First-principles data

GeO₂ (C2/m), (0 0 1) slab, 6.0 Å thick film
functional: SOGGA
ionization energy: 8.31 eV

La3Ru (Pnma)
functional: GGA-PBEsol
density of states N(E) averaged over approximately EF ± 0.4 eV: 1.137 states/eV per atom

Cu3Al5 (C2/m), (100) surface, 9.2 Å film
functional: AM05
remark: doubtful
density of states N(E) averaged over approximately EF ± 0.2 eV: 0.260 states/eV per atom

Ta5W3 (R32)
functional: r2SCAN meta-GGA
volume: 17.6 A^3/atom

AgAuCa₄N₂ (Pm), neutral V(Ag) defect, 32-site supercell, all Δμ = 0 relative to the elemental phases
functional: HSE06 hybrid DFT
remark: doubtful: it includes the strain energy of another functional's geometry
ΔEf: 0.21 eV

AuGaZr (Pnma)
functional: SevenNet-0 (machine-learned potential)
remark: doubtful: it relaxed to a cell whose proportions differ from the given one's by over 8%
volume: 18.6 A^3/atom

Cs2LiFeCl6 (Fm-3m), (110) surface, 14.1 Å film
functional: HSE06 hybrid DFT
remark: not the ground state
average nearest-neighbour interatomic distance: 2.585 Å
slab thickness d between the centres of the outermost atoms: 14.27 Å
minimum interatomic distance: 2.255 Å

VTe5 (Cmcm), sheet, 2 layers
functional: HSE06+D3(BJ)
calculated band gap Eg: 0.00 eV

Ti5Si (Cmmm), Mo substituting for Ti (site 1 of 3), 1 in 30
functional: WC
remark: doubtful: it includes the strain energy of another functional's geometry
ΔE_sub: 0.18 eV

PdSbSr (P6₃/mmc), neutral Sr(Sb) defect, 24-site supercell, all Δμ = 0 relative to the elemental phases
functional: r2SCAN meta-GGA
remark: doubtful
ΔEf: 2.46 eV

Au₂BiCu₂Sn (I4mm)
functional: HSE12s
density of states N(E) averaged over approximately EF ± 0.4 eV: 0.295 states/eV per atom

Ti12Sn3Pb (Imm2)
functional: GGA-PBEsol
formation energy: -0.30 eV atom⁻¹

Ga₃InSe₃Te (P3m1), neutral In(Te) defect, 32-site supercell, all Δμ = 0 relative to the elemental phases
functional: r2SCAN+D3(BJ)-ATM
remark: doubtful
ΔEf: 2.47 eV

C₃Hf₃N₂Nb₂ (I4/mmm), (1 1 0) slab, 9.0 Å thick film
functional: HSEsol
electron work function: 3.00 eV

Sc6FeRu8Sn3 (Cm), close pair
functional: r2SCAN+rVV10
density of states N(E) averaged over approximately EF ± 0.4 eV: 0.584 states/eV per atom
DOS spin polarization near EF: -7.32 %
net magnetic moment of the simulation cell (spin only): 4.881 μ_B
largest local magnetic moment (spin contribution): 2.858 μ_B

Np (Pnma), (001) surface, 8.3 Å film
functional: r2SCAN meta-GGA
average nearest-neighbour interatomic distance: 2.399 Å
slab thickness d between the centres of the outermost atoms: 8.005 Å
minimum interatomic distance: 2.318 Å